compound & system & theory & remark & result \\
\hline
InGaZnO4 in a low-density amorphous state at 5.24 g/cm³ & Ga atom (bonded to 4 O; 3.09 Å from the defect) at an O vacancy holding two H (charge 0; as two H on metals; the missing O was bonded to 2 In and 2 Zn; nearest metals Zn at 2.1 Å, In at 2.2 Å, Zn at 2.6 Å, In at 3.2 Å and Ga at 3.4 Å) & r²SCAN & such values missed their lab check; a learned potential made the glass; includes a lasting rearrangement of the glass & gallium-71 quadrupolar coupling C_Q 14.9 MHz; η (EFG) 0.71 \\
indium gallium oxide (amorphous, 1 In per 1 Ga) & Ga atom (bonded to 4 O; 2.71 Å from the defect) at an O vacancy (charge +2; the missing O was bonded to 2 In and 1 Ga; nearest metals Ga at 2.5 Å, In at 2.5 Å, In at 2.6 Å, Ga at 2.7 Å and In at 3.4 Å) & LAK on r²SCAN geometries & such values missed their lab check; a learned potential made the glass; the sign means little, as η is near 1 & gallium-71 quadrupolar coupling C_Q 14.2 MHz \\
amorphous form of Ga2O3 & Ga atom (bonded to 4 O; 3.33 Å from the defect) at interstitial H (charge -1; as H on metal; nearest metals Ga at 1.5 Å, Ga at 1.9 Å, Ga at 2.9 Å, Ga at 3.2 Å and Ga at 3.3 Å) & HSE06 on r²SCAN geometries & such values missed their lab check; a learned potential made the glass; usually not the lowest form at this charge & gallium-71 quadrupolar coupling C_Q 26.5 MHz \\
gallium zinc oxide (amorphous, 5 Ga per 1 Zn) & Ga atom (bonded to 5 O; 3.12 Å from the defect) at an O vacancy holding one H (charge +1; as H on metal; the missing O was bonded to 3 Ga; nearest metals Ga at 1.8 Å, Ga at 2.0 Å, Ga at 2.0 Å, Zn at 3.2 Å and Ga at 3.4 Å) & HSE06 on r²SCAN geometries & such values missed their lab check; a learned potential made the glass; includes a lasting rearrangement of the glass & gallium-71 quadrupolar coupling C_Q 7.7 MHz \\
amorphous In-Ga-Zn oxide (In:Ga:Zn = 1:3:6) & Ga atom (bonded to 4 O; 3.73 Å from the defect) at interstitial H (charge -1; as a hydroxyl; nearest metals Zn at 2.5 Å, Ga at 2.5 Å, In at 2.6 Å, Zn at 2.6 Å and Zn at 2.9 Å) & HSE06 on r²SCAN geometries & such values missed their lab check; a learned potential made the glass; metals trap two of the electrons, and in HSE06 such forms are almost never as stable as charge +1; includes a lasting rearrangement of the glass & gallium-71 quadrupolar coupling C_Q -16.0 MHz \\
a-In–Ga–Zn–O with cation ratio In:Ga:Zn = 1:3:2 & Ga atom (bonded to 4 O; 3.72 Å from the defect) at an O vacancy holding two H (charge 0; as two H on metals; the missing O was bonded to 2 In, 1 Ga and 1 Zn; nearest metals In at 1.6 Å, Ga at 1.8 Å, Zn at 2.7 Å, In at 3.3 Å and Ga at 3.8 Å) & r²SCAN & such values missed their lab check; a learned potential made the glass; the structure isn't a minimum in HSE06; includes a lasting rearrangement of the glass & gallium-71 quadrupolar coupling C_Q -18.7 MHz; η (EFG) 0.26 \\
a-In–Ga–Zn–O with cation ratio In:Ga:Zn = 1:2:1 & Ga atom (bonded to 5 O; 2.97 Å from the defect) at interstitial H (charge +1; as a hydroxyl; nearest metals Ga at 2.5 Å, In at 2.7 Å, Zn at 2.7 Å, In at 2.9 Å and Ga at 2.9 Å) & HSE06 on r²SCAN geometries & such values missed their lab check; a learned potential made the glass & gallium-71 quadrupolar coupling C_Q -30.8 MHz \\
amorphous In-Ga-Zn oxide (In:Ga:Zn = 2:1:1) & Ga atom (bonded to 4 O at 1.79 to 1.90 Å), defect-free, quenched sample 7 & r²SCAN with semicore states & such values missed their lab check; a learned potential made the glass & gallium-71 quadrupolar coupling C_Q -17.5 MHz \\
a-In–Ga–Zn–O with cation ratio In:Ga:Zn = 1:1:2 & Ga atom (bonded to 4 O; 3.07 Å from the defect) at interstitial H (charge -1; as a hydroxyl; nearest metals Zn at 2.3 Å, In at 2.5 Å, In at 2.8 Å, Zn at 2.8 Å and Ga at 3.1 Å) & r²SCAN & such values missed their lab check; a learned potential made the glass; it may ionize in a larger cell; metals trap two of the electrons, and in HSE06 such forms are almost never as stable as charge +1; includes a lasting rearrangement of the glass; the sign means little, as η is near 1 & gallium-71 quadrupolar coupling C_Q 9.5 MHz; η (EFG) 0.97 \\
amorphous In-Ga-Zn oxide (In:Ga:Zn = 4:2:3) & Ga atom (bonded to 5 O; 3.96 Å from the defect) at an O vacancy holding one H (charge -1; as H on metal; the missing O was bonded to 3 In; nearest metals In at 1.7 Å, In at 2.1 Å, In at 2.3 Å, Ga at 3.0 Å and Zn at 3.1 Å) & r²SCAN & such values missed their lab check; a learned potential made the glass; it may ionize in a larger cell; metals trap two of the electrons, and in HSE06 such forms are almost never as stable as charge +1 & gallium-71 quadrupolar coupling C_Q 10.9 MHz; η (EFG) 0.63 \\
gallium zinc oxide (amorphous, 1 Ga per 2 Zn) & Ga atom (with a share of the trapped electrons; neighbours O at 1.81, 1.93 and 1.93 Å; nearest metal Ga at 2.52 Å; 1.5 Å from the defect) at an O vacancy (charge 0; the missing O was bonded to 2 Ga and 1 Zn; nearest metals Ga at 1.5 Å, Ga at 1.6 Å, Zn at 2.0 Å, Zn at 2.7 Å and Zn at 3.6 Å) & r²SCAN & such values missed their lab check; a learned potential made the glass & gallium-71 quadrupolar coupling C_Q 23.8 MHz; η (EFG) 0.82 \\